Simulation summary

Cd3B2Pb3C2 (space group #187), pressurized to 8 GPa; PET-OMAD-S (machine-learned potential); volume: 17.5 Å3/atom
Sn2LaTaO6 (space group C2/m); revPBE; m_e*: 0.42 m_0
ordered Mn2In0.5Al0.5B2 (space group #65); DFT (PBEsol) (remark: doubtful: it relaxed to a cell whose proportions differ from the given one's by over 8%); magnetic moment: 0.10 μB/atom
MgAgAl2 (space group #187), pressurized to 6 GPa; DFT (LDA); volume: 20.0 Å3/atom